compound, symmetry, system, method, remark, result
SiO₂/Si₀.₇₅Ge₀.₂₅(001) stack (unstrained substrate), -, Si atom (bonded to 2 O at 1.62 to 1.64 Å and 2 Si at 2.32 to 2.36 Å; 0.2 Å into the amorphous SiO2 from the interface) in a stack, HSE, one small model of the interface; the alloy is an ordered stand-in, IAO partial charge on Si in the ground state 0.97 e
the gas-phase dissociative electron attachment e⁻ + OMCTS → C8H23O4Si4⁻ (SMILES [CH2][Si]1(C)O[Si](C)(C)O[Si](C)(C)O[Si](C)(C)O1) + H, -, parent molecule: octamethylcyclotetrasiloxane, B2GP-PLYP-D3(BJ)//ωB97X-D3(BJ), not checked against measurements, thermodynamic threshold (T = 0 K) 2.93 eV
monoclinic hafnium oxide, -, "Li at the Hf position (Li_Hf), lowest-energy structure taken separately for each charge", r²SCAN, not checked against measurements, "relaxation volume in charge state -1 with the Fermi level at the valence band maximum 2.7 Å³; trace of the relaxation volume tensor for q = -1, E_F at the CBM 1.8 Å³; formation energy shift per percent of tensile biaxial (001) strain, q = -1, at E_F = E_V -19 meV/%; dE_f/dε (uniaxial stress ∥ [100], tensile ε > 0, q = -1, E_F = E_VBM) -93 meV/%"
cubic AuAl₂ (purple plague), "Fm-3m, No. 225", O bound to the Au vacancy, r²SCAN, not checked against measurements, log10 of the vacancy-to-host-atom ratio at which half of the oxygen is trapped at 100 °C -27.7; log10 of the vacancy-to-host-atom ratio at which half of the oxygen is trapped at 400 °C -15.6; log10 of the vacancy-to-host-atom ratio at which half of the oxygen is trapped at 800 °C -9.9
gaseous CoCl, -, name: cobalt monochloride, ωB97M-V//ωB97X-D3(BJ), "not a one-electron transition, so may not be a spectrum's first strong band", energy of the relaxed cation relative to the cation at the neutral geometry -0.03 eV
amorphous Ga2O3, -, "Ga atom (with a share of the trapped electrons; neighbours O at 1.93, 1.93 and 1.94 Å; nearest metal Ga at 2.46 Å; 1.14 Å from the defect) at an O vacancy (charge 0; the missing O was bonded to 3 Ga; nearest metals Ga at 1.1 Å, Ga at 1.7 Å, Ga at 2.6 Å, Ga at 3.1 Å and Ga at 3.5 Å)", HSE06 ΔSCF on r2SCAN geometries, not checked against measurements; a learned potential made the glass, Ga 2p XPS binding energy shift vs. the mean over Ga atoms in the defect-free film -0.01 eV
amorphous indium gallium zinc oxide with an atomic ratio of In:Ga:Zn = 10:1:1, -, "Zn atom (bonded to 4 O; to 5 O without the defect; 3.95 Å from the defect) at an O vacancy (charge +2; the missing O was bonded to 2 In and 1 Ga; nearest metals In at 2.0 Å, In at 2.2 Å, Ga at 2.3 Å, In at 3.6 Å and Zn at 3.8 Å)", r²SCAN, "not checked against measurements; a learned potential made the glass; includes a lasting rearrangement of the glass; without the cell's charged background, about 0.2 eV higher per unit of positive charge; with the core hole its sign may differ", Zn 1s BE shift (initial state only) vs. mean Zn BE of the defect-free film -0.37 eV; defect-induced initial-state shift in the Zn 1s binding energy of the same atom 0.12 eV
GaP (gallium phosphide), -, vanadium at the Ga position, DD-RSH-CAM, this method missed its lab check on levels, "zero-phonon line for hole capture in charge state -1 1.62 eV; E_rel (h⁺ capture at q = -1) 0.23 eV; avg. phonon energy (h⁺ capture at q = -1) 31 meV; lower-bound Huang-Rhys factor for capture of a hole by the defect with charge -1 7.4; classical barrier height E_b for nonradiative h⁺ capture at q = -1 2.12 eV; E_em (radiative h⁺ capture, initial charge -1) 1.39 eV"
the gas-phase reaction CoCp(CO)2 + Si(OH)(NH2)3 → Co(OSi(NH2)3)(CO)2 + CpH, -, second reactant: a molecular model of a silanol on nitride; surface modeled: silicon nitride, ωB97X-D3(BJ), -, length of the newly formed H–C bond in the second product 1.11 Å; Mayer bond order of the new H-C bond in the second product 0.92
low quartz (silica), -, "B at the Si position neighboring Ge at the Si position (B_Si–Ge_Si), net charge -1 e", r²SCAN, such values missed their lab check, "Si 2p XPS binding energy shift from the pristine host (initial-state approximation, one atom 3.9 Å away from the defect center) -0.69 eV; O 1s XPS binding energy shift from the pristine host (initial-state approximation, one atom 4.3 Å away from the defect center) -0.86 eV; Si 2p XPS binding energy shift from the pristine host (initial-state approximation, one atom 4.4 Å away from the defect center) -0.67 eV"
ZnTe (zinc telluride), -, "Cd at the Zn position (Cd_Zn), neutral, defect concentration 1 × 10²⁰ cm⁻³", PBEsol (partly with r2SCAN force constants) + T-matrix and Boltzmann transport, the same calculation in r2SCAN missed its lab check; a lower structure may have been missed; this charge state may not be the stable one, lattice thermal conductivity κ_L at 200 K 24.3 W/(m K); lattice thermal conductivity κ_L at 400 K 12.0 W/(m K); lattice thermal conductivity κ_L at 600 K 7.45 W/(m K)
the reaction C2H2* → CHC* + H* on Al-terminated θ-CuAl2(001), -, -, harmonic transition-state theory on RPBE//rev-vdW-DF2, the surface itself rearranges, "lg(k_rev/s⁻¹) at 300 °C, site-normalised, unit coverages 7.3"